DFT results

Within r2SCAN+rVV10, Bi2S3 (R-3m) (temp. 300 K) is found to have a frequency below which phonons contribute 50% of κ_L in 100 nm grains of 45 1/cm and a frequency below which phonons contribute 90% of κ_L in 100 nm grains of 162 1/cm. Fe4Ge (I4/m) was studied in GGA-PBEsol, where its electronic mean free path λ at T = 300 K weighted by contribution to the current equals 8.6 nm and its spin polarisation of the current towards the majority spin equals 73 %.